DFT results

| formula | case | functional | remark | result |
|---|---|---|---|---|
| CO2 adsorbed on Mo(110) precovered with 10.7 O per nm² | 1.12 nm² cell | RPBE//rev-vdW-DF2 | the same calculation in rev-vdW-DF2 missed its lab check on clean surfaces; the layer has a lower arrangement that the search missed | adsorption energy (negative if bound) 0.47 eV; change in adsorption energy from the clean surface (positive if weaker) 1.05 eV |
| MeCHO adsorbed on amorphous SiO2 with 4.1 OH per nm² | associative (non-dissociative) adsorption at 0.69 nm⁻² | rev-vdW-DF2//r2SCAN+rVV10 | the same calculation in r2SCAN+rVV10 missed its lab check; one small patch, and a learned potential made the glass; the surface is metastable, as it has a lower form; at best metastable, as a reacted form is lower in r2SCAN+rVV10 | adsorption energy (negative if bound) -0.96 eV |
| SiH(NMe2)3 adsorbed on amorphous HfO2 with 6.7 OH per nm² | coverage 0.84 per nm², intact | rev-vdW-DF2//r2SCAN+rVV10 | not checked against measurements; one small patch, and a learned potential made the glass | adsorption energy (negative if bound) -1.04 eV |
| C2H2 adsorption on Si(100)-2×1 with a single Cl on each atom of every dimer | associative (non-dissociative) adsorption at 0.85 nm⁻² | RPBE-D3//r2SCAN+rVV10 | not checked against measurements; at best metastable, as a reacted form is lower in r2SCAN+rVV10 | adsorption energy (negative if bound) -0.14 eV |
| Si2H6 adsorbed on amorphous Al2O3 with 7.2 F per nm² | associative (non-dissociative) adsorption at 0.90 nm⁻² | r2SCAN+rVV10 | not checked against measurements; one small patch, and a learned potential made the glass; the surface is metastable, as it has a lower form | adsorption energy (negative if bound) -0.59 eV |
| HfCl4 on m-ZrO2(-111) bearing 2.3 singly coordinated OH, 2.3 bridging OH and 2.3 molecular H2O per nm² | associative (non-dissociative) adsorption at 0.75 nm⁻² | rev-vdW-DF2//r2SCAN+rVV10 | not checked against measurements; a bond of the surface opens | adsorption energy (negative if bound) -2.34 eV |
| Al(CH3)2I/Cu(111) adsorption system | - | RPBE//rev-vdW-DF2 | the same calculation in rev-vdW-DF2 missed its lab check | adsorption energy (negative if bound) -0.48 eV; formation energy (against Al(s), CH4(g), HI(g) and H2(g)) -0.13 eV |
| Al(CH2CHCH2)I2/NiAl(110) with mixed Al/Ni termination | - | r2SCAN+rVV10//rev-vdW-DF2 | the same calculation in rev-vdW-DF2 missed its lab check; a bond is so stretched that an adsorbate may be little more than its pieces; some starts fell apart, so it may be short-lived | adsorption energy (negative if bound) -2.59 eV; formation energy (against Al(s), CH4(g), HI(g) and H2(g)) -0.85 eV |
| CH3CHCHCCH/IrAl(110) with mixed Al/Ir termination | - | rev-vdW-DF2 | this method missed its lab check | adsorption energy (negative if bound) -2.85 eV; formation energy (against CH4(g) and H2(g)) 4.49 eV |
| C2H6 adsorbed on a free monolayer of MoS2 | coverage 0.72 per nm², intact | rev-vdW-DF2//r2SCAN+rVV10 | not checked against measurements | adsorption energy (negative if bound) -0.19 eV |
| AlMe2Cl adsorbed on fluorinated wurtzite ZnO(0001), with 5.6 bridging F per nm² | coverage 0.92 per nm², intact | HSE06-D3//r2SCAN+rVV10 | not checked against measurements; the slab has an unscreened polarization field; counts from the monomer, though the vapour can be largely dimers; at best metastable, as a reacted form is lower in r2SCAN+rVV10; a bond of the surface opens | adsorption energy (negative if bound) -2.59 eV |
| CH2CHCHCH2/TiN(100) with mixed N/Ti termination | - | RPBE//rev-vdW-DF2 | the same calculation in rev-vdW-DF2 missed its lab check | adsorption energy (negative if bound) -0.06 eV; formation energy (against CH4(g) and H2(g)) 5.01 eV |
| CH4 on the bare p(2×2)-reconstructed Ge(100) surface with buckled dimers | associative (non-dissociative) adsorption at 0.78 nm⁻² | RPBE-D3//r2SCAN+rVV10 | the same calculation in r2SCAN+rVV10 missed its lab check | adsorption energy (negative if bound) -0.15 eV |
| cyclo[CH(SiCl3)CHCHCHCH] adsorbed on Si-terminated PtSi(011) (axes b < a < c) | - | RPBE//rev-vdW-DF2 | the same calculation in rev-vdW-DF2 missed its lab check | adsorption energy (negative if bound) -0.94 eV; formation energy (against HCl(g), SiH4(g), CH4(g) and H2(g)) 3.58 eV |
| PF3 adsorbed on the Ru(0001) surface precovered with 2.5 × 10^14 I atoms/cm² | slab cell with a surface area of 1.59 nm² | rev-vdW-DF2 | this method missed its lab check on clean surfaces; the layer rearranges into a lower form than its reference; the search may have missed a lower arrangement of the layer | adsorption energy (negative if bound) -1.87 eV |
| BH2OH/W(110) adsorption system | - | optB88-vdW//rev-vdW-DF2 | the same calculation in rev-vdW-DF2 missed its lab check | adsorption energy (negative if bound) -2.18 eV; formation energy (against BH3(g), H2O(g) and H2(g)) -3.63 eV |
| atomic H adsorbed on amorphous Si3N4 with 4.3 F and 4.3 NH per nm² | at an adsorbate coverage of 0.86 per square nanometre | rev-vdW-DF2//r2SCAN+rVV10 | not checked against measurements; one small patch, and a learned potential made the glass; the surface is metastable, as it has a lower form | adsorption energy (negative if bound) -0.82 eV; adsorption energy (against half a free H2 molecule) 1.61 eV |
| RuO4 adsorption complex on clean Ir(111) | associative (non-dissociative) adsorption at 0.98 nm⁻² | rev-vdW-DF2 | the same calculation in r2SCAN+rVV10 missed its lab check; at best metastable, as a reacted form is lower in r2SCAN+rVV10 | adsorption energy (negative if bound) -2.90 eV |
| B2H6 adsorbed at the bare (110) facet of RuAl | associative (non-dissociative) adsorption at 1.00 nm⁻² | vdW-DF2 | the same calculation in r2SCAN+rVV10 missed its lab check; at best metastable, as a reacted form is lower in r2SCAN+rVV10 | adsorption energy (negative if bound) -0.38 eV |
| CF3COOH(ads) on bare β-phase Mo2N(001) | associative (non-dissociative) adsorption at 0.69 nm⁻² | rev-vdW-DF2 | the same calculation in r2SCAN+rVV10 missed its lab check; the surface is metastable, as it has a lower form | adsorption energy (negative if bound) -2.17 eV |
| CF3COOH on hydroxylated anatase TiO2(001) with 4.7 terminal OH per nm² | associative (non-dissociative) adsorption at 0.78 nm⁻² | r2SCAN+rVV10 | not checked against measurements; the real surface's reconstruction is left out | adsorption energy (negative if bound) -0.97 eV |